Computed values

## Cd2HgSeTe2 (Cmc2_1)
r2SCAN meta-GGA results
electron-phonon coupling λ with 0.1 holes per atom in r2SCAN: 0.26
logarithmic mean energy of the phonons that couple with 0.1 holes per atom in r2SCAN: 5.2 meV
superconducting temperature by anisotropic theory with 0.1 holes per atom in r2SCAN: 0.0 K
superconducting temperature with 0.1 holes per atom in r2SCAN: 0.0 K

## As2Se3 (C2/m)
r2SCAN meta-GGA results
electron-phonon coupling λ with 0.1 holes per atom in r2SCAN: 0.53
logarithmic mean energy of the phonons that couple with 0.1 holes per atom in r2SCAN: 8.7 meV
superconducting temperature by anisotropic theory with 0.1 holes per atom in r2SCAN: 1.5 K
superconducting temperature with 0.1 holes per atom in r2SCAN: 1.3 K

## AgGaSi2P4 (Pc)
r2SCAN meta-GGA results
electron-phonon coupling λ with 0.1 holes per atom in r2SCAN: 0.59
logarithmic mean energy of the phonons that couple with 0.1 holes per atom in r2SCAN: 15.4 meV
superconducting temperature by anisotropic theory with 0.1 holes per atom in r2SCAN: 3.3 K
superconducting temperature with 0.1 holes per atom in r2SCAN: 3.2 K

## CdTe2 (P-421m), carriers: holes, per-atom: 0.1
r2SCAN meta-GGA results
electron-phonon coupling λ with 0.1 holes per atom in r2SCAN: 0.82
logarithmic mean energy of the phonons that couple with 0.1 holes per atom in r2SCAN: 4.9 meV

## HSSc (I4_1md)
r2SCAN meta-GGA results
electron-phonon coupling λ with 0.1 holes per atom in r2SCAN: 0.85
logarithmic mean energy of the phonons that couple with 0.1 holes per atom in r2SCAN: 34.6 meV
superconducting temperature by anisotropic theory with 0.1 holes per atom in r2SCAN: 20.9 K
superconducting temperature with 0.1 holes per atom in r2SCAN: 19.8 K

## As3GaMgSi (P222_1)
r2SCAN meta-GGA results
electron-phonon coupling λ with 0.1 holes per atom in r2SCAN: 0.67
logarithmic mean energy of the phonons that couple with 0.1 holes per atom in r2SCAN: 13.1 meV
superconducting temperature by anisotropic theory with 0.1 holes per atom in r2SCAN: 4.6 K
superconducting temperature with 0.1 holes per atom in r2SCAN: 4.2 K

## ErHPo (P-6m2)
r2SCAN meta-GGA results
electron-phonon coupling λ with 0.1 holes per atom in r2SCAN: 1.10
logarithmic mean energy of the phonons that couple with 0.1 holes per atom in r2SCAN: 10.2 meV
superconducting temperature by anisotropic theory with 0.1 holes per atom in r2SCAN: 10.5 K
superconducting temperature with 0.1 holes per atom in r2SCAN: 8.6 K

## In7AlSb8 (F-43m)
r2SCAN meta-GGA results
electron-phonon coupling λ with 0.1 holes per atom in r2SCAN: 0.31
logarithmic mean energy of the phonons that couple with 0.1 holes per atom in r2SCAN: 8.8 meV
superconducting temperature by anisotropic theory with 0.1 holes per atom in r2SCAN: 0.0 K
superconducting temperature with 0.1 holes per atom in r2SCAN: 0.0 K

## CuP3Si2 (Cc)
r2SCAN meta-GGA results
electron-phonon coupling λ with 0.1 holes per atom in r2SCAN: 0.30
logarithmic mean energy of the phonons that couple with 0.1 holes per atom in r2SCAN: 19.5 meV
superconducting temperature by anisotropic theory with 0.1 holes per atom in r2SCAN: 0.0 K
superconducting temperature with 0.1 holes per atom in r2SCAN: 0.0 K

## rubidium potassium palladium phosphide (RbKPdP2) (Cmcm)
r2SCAN meta-GGA results
electron-phonon coupling λ with 0.1 holes per atom in r2SCAN: 0.90
logarithmic mean energy of the phonons that couple with 0.1 holes per atom in r2SCAN: 9.0 meV
superconducting temperature by anisotropic theory with 0.1 holes per atom in r2SCAN: 6.2 K
superconducting temperature with 0.1 holes per atom in r2SCAN: 6.0 K